Computed values

Within GGA-PBEsol, a neutral vacant antimony site (next to 1 Ga and 3 In) in As3 Ga1 In4 Sb2 (Cm) (30-atom cell, from the pure elements) is found to have a formation energy of 1.64 eV.